r2SCAN ΔSCF on r2SCAN+rVV10 geometries gives a surface P atom (bonded to 3 In, and to Hf of the adsorbate; 0.1 Å below the adsorbate-free surface's top heavy atom) beside intact adsorbed Hf(NMe2)4 on bare (110) face of InP (surface coverage 0.68 nm⁻²) (remark: its lab check passed, but had no case like this) a P 2p3/2 core-level binding energy (CLBE, from the surface's pre-adsorption vacuum level, aligned to one measured peak) of 132.92 eV, a P 2p3/2 relative binding energy (substrate line set to zero) of -0.40 eV, an initial-state part of BE(P 2p3/2) − BE(substrate P 2p3/2) of -0.59 eV and a final-state contribution to the P 2p3/2 core-level shift relative to the substrate peak of 0.19 eV.
HSE06 ΔSCF on r2SCAN+rVV10 geometries gives a P atom (in Cl2P; bonded to 2 Cl, and to O of the surface) of reacted PCl3 (split into Cl2P (on Hf and O) and Cl (on Hf)) on HfO2(-111) (monoclinic, hydroxylated, 2.3 terminal OH nm⁻² + 2.3 bridging OH nm⁻²) (surface coverage 0.76 nm⁻²) (remark: its lab check passed, but had no case like this; other products may be lower) a P 2p3/2 core-level binding energy (CLBE, from the surface's pre-adsorption vacuum level, aligned to one measured peak) of 138.09 eV.
PBEsol ΔSCF on r2SCAN+rVV10 geometries gives a P atom (in Cl2P; bonded to 2 Cl, and to Si of the surface) of reacted PCl3 (split into Cl2P (on Si) and Cl (on Si)) on (OH + H)/Si(100)-(2×1) (one pair per dimer, all OH on one side of the row) (surface coverage 0.85 nm⁻²) (remark: its lab check passed, but had no case like this; the surface is metastable, as it has a lower form; other products may be lower; less sure, as electrons probably drifted into a level that the hole pulls down) a P 2p3/2 core-level binding energy (CLBE, from the surface's pre-adsorption vacuum level, aligned to one measured peak) of 135.96 eV.
RPBE ΔSCF on r2SCAN+rVV10 geometries gives a P atom (bonded to 3 Cl, and to 2 Si of the surface) of intact adsorbed PCl3 on clean (010) face of orthorhombic NiSi (Pnma, shortest axis b) (surface coverage 0.89 nm⁻²) (remark: its lab check passed, but had no case like this; the thin slab distorts; the surface is metastable, as it has a lower form; at best metastable, as a reacted form is lower) a binding energy of the P 2p3/2 photoemission line (zero at the Fermi level, calibrated using one measured line) of 130.89 eV.